Computed values

According to DFT-LDA, Sr$_2$CN$_2$F$_2$(11$\bar{2}$0) surface [P$\bar{3}$m1, trigonal] (4.0 Å film) (remark: doubtful: it includes the strain energy of another functional's geometry) has an E$_{surf}$ of 0.55 J/m2.
At the PET-OMat-S+D3(BJ) (machine-learned potential) level, Ga$_2$CaBa$_2$P$_4$ [C2/m, monoclinic] shows an average volume per atom of 24.4 Å³ per atom.
According to r2SCAN meta-GGA, Ti$_4$C$_3$As [C2/m, monoclinic] has a density of states within about 0.4 eV of the Fermi energy of 0.325 states/eV per atom.
At the PET-OMAD-S (machine-learned potential) level, a neutral missing Se atom (v$_{\mathrm{Se}}$) (site 2 of 3) in MgCa$_4$Se$_5$ [R$\bar{3}$m, rhombohedral] (40-atom cell, from the pure elements) shows an E$_f$ of 4.47 eV.